PBE gives the point defect S_N (next to 3 Si) in hexagonal ordered Ge1.5Si1.5N4 in P-6 (1 in 16) a ΔE_sub of 4.34 eV.
r2SCAN gives orthorhombic ordered CdSe0.5Te0.5 in Pmn21 a lattice constant a of 4.487 Å, a b lattice parameter of 7.773 Å, a lattice parameter c of 7.331 Å, a density of 5.603 g/cm3, an average distance from each atom to its closest neighbor of 2.702 Å and a closest atom–atom distance of 2.659 Å.
In experiments on the (110) surface of GaP (F-43m), the surface energy is 0.94 J/m² ((110) face, fracture energy, fracture experiments). PET-OMAD-S (machine-learned potential) predicts that a (110) slab of zinc blende GaP (7.8 Å film) has an E_surf of 0.88 J/m^2.
PBE0@PBE gives the point defect Se_Cl (next to 2 Zn) in tetragonal ordered Mg0.5Zn0.5Cl2 in P-4m2 (6.25% Se) a theoretical occupied-unoccupied gap of 2.766 eV, a net spin magnetisation per cell of 1 Bohr magnetons and a largest local spin magnetic moment μ_spin of 0.376 Bohr magnetons.
PBE gives the point defect Zr_i^× in rhombohedral Zr3CN in R32 (30-atom cell, from the pure elements) (remark: doubtful: it includes the strain energy of another functional's geometry) a formation enthalpy of 6.58 eV.
PBEsol gives a (11-20) slab of rhombohedral CoFeSi4 in R-3m (3.8 Å film) (remark: doubtful) an E_vac − EF of 4.83 eV.
PET-OMat-S (machine-learned potential) gives orthorhombic TaCu3S2Te2 in Cmm2 a formation energy from the elements of -0.45 eV per atom.
rev-vdW-DF2 gives the point defect V_Te^× (next to 6 Ge) in trigonal ScGe2SbTe5 in P3m1 (36-atom cell, from the pure elements) a formation enthalpy of 2.44 eV.
PBEsol predicts that a (010) slab of monoclinic Ga3In2As4Sb in Cm (6.3 Å film) has an ionisation energy of 4.94 eV.
PBE+D3(BJ) gives orthorhombic Al3GaSb3Bi in Pmm2 (remark: doubtful: it includes the strain energy of another functional's geometry) a formation energy from the elements of -0.03 eV per atom.
Measurements on GaAs (F-43m) find a longitudinal speed of sound of 5.24 km/s, a transverse speed of sound of 3.35 km/s (300 K) and a Debye temperature of 344 K (zincblende, 300 K). PET-OMat-S (machine-learned potential) gives zinc blende GaAs in F-43m a longitudinal wave velocity of the polycrystalline aggregate of 4.678 km/s, a transverse acoustic velocity vT in polycrystalline form of 2.766 km/s and an elastic Debye temperature θD of 317.0 K.
RPBE predicts that a (100) slab of monoclinic Ga2O3 (12.1 Å film) has an ionisation energy of 6.86 eV.